Calculated properties

Crystal  Symmetry  System  Theory  Remark  Energy of adsorption per hydrogen atom from 1/2 H2, negative when bound, neglecting zero-point vibrations [eV]
NiSi  Pnma  free-standing 0.84 nm thick (001) film, 12 atomic layers, both faces Si-terminated and cut 0.59 Å above the next Ni layer, with 5.9 H atoms/nm² adsorbed in an ordered layer on the top face  RPBE on rescaled r²SCAN geometries  not checked against measurements  -0.40